Within scalar-relativistic LDA, a two-atom system of uncharged Zn and Tl in free space (head-on approach along the lowest potential curve found, at the stated c.m. energy) (remark: not checked against measurements) is found to have a minimum interatomic separation R$_{min}$ in a collision at 300 eV of 0.913 angstrom, a minimum interatomic separation R$_{min}$ in a collision at 1000 eV of 0.674 angstrom and a minimum interatomic separation R$_{min}$ in a collision at 3000 eV of 0.4969 angstrom. a two-atom system of uncharged O and Au in free space (head-on approach along the lowest potential curve found, at the stated c.m. energy) was studied in scalar-relativistic PBE0 (remark: not checked against measurements), where its minimum interatomic separation R$_{min}$ in a collision at 1000 eV equals 0.4939 angstrom and its minimum interatomic separation R$_{min}$ in a collision at 3000 eV equals 0.3337 angstrom.